Calculated properties

fluorinated monoclinic HfO2(-111), with 18.3 F per nm², surface Hf atom (bonded to 5 F and 3 O; 2.1 Å below the adsorbate-free surface's top heavy atom; one of 2 alike) beside intact adsorbed TiCl4, coverage 0.76 per nm² by r2SCAN+rVV10 (remark: the surface is metastable, as it has a lower form; partly dissociated, with a bond stretched by over 18%; a bond of the surface opens) → shortest Hf–F bond 1.90 Å, longest Hf-F bond distance 2.33 Å, shortest Hf–O bond 1.95 Å, longest Hf-O bond distance 2.23 Å